Q: What does RPBE//rev-vdW-DF2 give for Ti(cyclo[CCHCHCHCH])Cl3 adsorbed on Al-terminated Al3Ti(110) (remark: the same calculation in rev-vdW-DF2 missed its lab check)?
A: The formation energy (against Ti(s), CH4(g), HCl(g) and H2(g)) is 2.30 eV.

Q: What does r²SCAN give for fluorine incorporated in place of oxygen in an amorphous oxide of In, Ga and Zn in the atomic ratio 2:1:2 (n-type limit (EF at the CBM), chemical potentials set by ½F2 and ½O2, original first shell of the O site: Ga at 1.90 Å, In at 2.04 and 2.11 Å) (remark: a learned potential made the glass; not checked against measurements; one site in one model; in a larger cell the conduction band may take its electrons)?
A: The formation energy (charge -1) is 0.51 eV.

Task: estimate the HSE result for a single N-for-O substitution in amorphous-phase Ga2O3 (O site, originally CN = 3 with r(O–Ga) = 1.81, 1.89, 1.90 Å, EC − EF = 0, w.r.t. ½N2 and ½O2) (remark: a learned potential made the glass; not checked against measurements, and a related check on crystals missed; one site in one model).
Answer: formation energy (charge +1) 6.05 eV and formation energy (charge -1) 3.32 eV

Task: estimate the r²SCAN result for an interstitial N2 molecule in amorphous In-Zn oxide (In:Zn = 1:2) (at a site beside a void where it rests at charge 0 as an N2 molecule, with N bonded to no metal, and N bonded to Zn at 2.39 Å, Fermi level at the conduction band minimum, against N2 gas) (remark: a learned potential made the glass; not checked against measurements; without dispersion; one site in one model; includes a lasting rearrangement of the glass).
Answer: formation energy (charge 0) 1.23 eV